LiFeMoO4Cl [#11], temperature: 300, mass of: Li, mass: 24.3 by Boltzmann equation in r²SCAN+U, with Li's mass set to 24.3 -> r2SCAN+U BTE mode-averaged phonon linewidth normalized by frequency at 300 K with mass substitution on one element 9.50 %